DFT results

| crystal | symmetry | case | method | remark | surface energy [J/m2] |
|---|---|---|---|---|---|
| SrAg$_2$Te$_2$ (strontium silver telluride) | P$\bar{3}$m1 | (11$\bar{2}$0)-oriented surface, d$_{slab}$ = 6.9 Å | r²SCAN | - | 0.4 |
| (11$\bar{2}$0)-oriented Sc$_2$GeTe surface | R3m | d$_{slab}$ = 9.9 Å | HSE | doubtful: it includes the strain energy of another functional's geometry | 1.2 |
| (10$\bar{1}$0)-oriented intermetallic La$_3$IrNi$_2$Zn$_3$ surface | P$\bar{6}$2m | d$_{slab}$ = 18.5 Å | vdW-DF3-opt2 | doubtful: it includes the strain energy of another functional's geometry | 1.3 |
| K$_2$BeO$_2$ (potassium beryllium oxide) | P2$_1$/c | (010)-oriented surface, d$_{slab}$ = 5.7 Å | GGA-PBEsol | - | 0.4 |